{"formula": "skutterudite Ru4LaAs12", "case": "point defect Pt(Ru), sublattice concentration 1/8", "xc": "HSE12", "D(E) averaged from about 0.4 eV below to about 0.4 eV above EF [states/eV per atom]": 0.046}
{"formula": "Hf2InSc2N5", "sg": "C2/m", "xc": "mTASK", "D(E) averaged from about 0.4 eV below to about 0.4 eV above EF [states/eV per atom]": 0.204}
{"formula": "Rh4ScMg", "sg": "F-43m", "xc": "v2-sregTM", "D(E) averaged from about 0.4 eV below to about 0.4 eV above EF [states/eV per atom]": 0.832}
{"formula": "PdPtLa2AsP", "sg": "Cm", "xc": "GGA-PBEsol", "D(E) averaged from about 0.4 eV below to about 0.4 eV above EF [states/eV per atom]": 0.393, "enthalpy of mixing ΔH_mix from the P-6m2 end members La2PtPdP2 and La2PtPdAs2 [meV/atom]": -0.074}
{"formula": "Cu5AgP", "sg": "P4/mmm", "case": "point defect O(P), sublattice concentration 1/4", "xc": "vdW-DF2", "D(E) averaged from about 0.4 eV below to about 0.4 eV above EF [states/eV per atom]": 0.334}
{"formula": "AlB6P5As2", "sg": "Cm", "case": "neutral point defect V(As) (next to 1 B), 42-site supercell", "xc": "GGA-PBEsol", "remark": "doubtful: the average over energy may be far from the value at the Fermi level itself, and can even change the other way", "D(E) averaged from about 0.4 eV below to about 0.4 eV above EF [states/eV per atom]": 0.084}
{"formula": "GaNb5Sb2", "sg": "C2/c", "case": "point defect Zn(Ga), sublattice concentration 1/4", "xc": "r2SCAN meta-GGA", "D(E) averaged from about 0.4 eV below to about 0.4 eV above EF [states/eV per atom]": 0.538}
{"formula": "RhTi2", "sg": "I4/mmm", "case": "point defect In(Rh), 20% In substitution", "xc": "GGA-PBEsol", "D(E) averaged from about 0.4 eV below to about 0.4 eV above EF [states/eV per atom]": 0.703}